Simulation summary

r2SCAN+U run on monoclinic LaNiTeO6 (space group C2) finished: magnetisation μ0M = 0.098 T
r2SCAN run on tetragonal Sr2Pd4In3Sn (space group P-4m2) finished: mean atoms-in-molecules (AIM) basin volume for Sr = 20.0 Å³, mean atoms-in-molecules (AIM) basin volume for Pd = 25.3 Å³, mean atoms-in-molecules (AIM) basin volume for In = 22.6 Å³, mean atoms-in-molecules (AIM) basin volume for Sn = 25.4 Å³
r2SCAN run on hexagonal Nb2RuGa3 (space group P6_3/mmc) finished: absorptive part of the interband relative permittivity at 0.5 eV = 66, absorptive part of the interband relative permittivity at 0.75 eV = 51, absorptive part of the interband relative permittivity at 1 eV = 34, absorptive part of the interband relative permittivity at 1.25 eV = 28, absorptive part of the interband relative permittivity at 1.5 eV = 27, absorptive part of the interband relative permittivity at 2 eV = 21
r2SCAN run on trigonal BiScSbO6 (space group P-31c) finished: formation energy = -1.98 eV per atom
r2SCAN run on monoclinic Y3Cu2Sn4 (space group C2/m) finished: number of electrons in occupied 5p states per Sn atom = 3.0, EF-referenced center of mass of the occupied Sn 5p partial DOS = -2.88 eV
r2SCAN+U run on monoclinic Cu2NiSnO4 (space group P2/m) finished: second-order elastic constant C44 = 24.2 GPa, second-order elastic constant C55 = 25.2 GPa, second-order elastic constant C66 = 63.8 GPa, second-order elastic constant C15 = 2.0 GPa, second-order elastic constant C25 = -1.2 GPa, second-order elastic constant C35 = -2.9 GPa
r2SCAN run on orthorhombic V5WRh2 (space group Amm2) finished: number of electrons in occupied 3d states per V atom = 3.9, EF-referenced center of mass of the occupied V 3d partial DOS = -2.03 eV, number of electrons in occupied 5d states per W atom = 5.2, EF-referenced center of mass of the occupied W 5d partial DOS = -2.61 eV, number of electrons in occupied 4d states per Rh atom = 8.2, EF-referenced center of mass of the occupied Rh 4d partial DOS = -3.80 eV
r2SCAN run on tetragonal HfNbRu2 (space group P4/mmm) finished: absorptive part of the interband relative permittivity at 0.5 eV = 56, absorptive part of the interband relative permittivity at 0.75 eV = 48, absorptive part of the interband relative permittivity at 1 eV = 36, absorptive part of the interband relative permittivity at 1.25 eV = 28, absorptive part of the interband relative permittivity at 1.5 eV = 21, absorptive part of the interband relative permittivity at 2 eV = 24
r2SCAN run on Nb5PdPt4 (space group P4/mmm) finished: smallest niobium–niobium separation d_min = 2.80 angstrom, smallest palladium–palladium separation d_min = 2.80 angstrom, smallest platinum–platinum separation d_min = 2.80 angstrom
r2SCAN+rVV10 run on orthorhombic TaWS4 (space group Amm2) finished: average partial charge on tantalum by Bader partitioning = 1.87 e, average partial charge on tungsten by Bader partitioning = 1.45 e, average partial charge on sulfur by Bader partitioning = -0.83 e
r2SCAN run on Y5Au (space group C2/m) finished: average partial charge on gold by Bader partitioning = -2.38 e
r2SCAN+rVV10 run on monoclinic Os2OCl8 (space group C2/m), Os-189 Moessbauer spectrometry finished: Os isomer shift relative to a ¹⁸⁹Ir source = 0.11 mm/s